First-principles data

the gas-phase dissociative ionization e⁻ + AlMe2 → AlMe⁺ + CH3 + 2 e⁻ was studied in CCSD(T)//ωB97X-D3(BJ) (remark: not checked against measurements), where its thermodynamic energy threshold E_thr at 0 K equals 9.66 eV.